First-principles data

Calculations on NCCHO* dissociation into HCO* and CN* on Cu(111) with RPBE//rev-vdW-DF2 (remark: not checked against measurements) yield a ΔE$_{rxn}$ (species adsorbed separately) of -0.01 eV.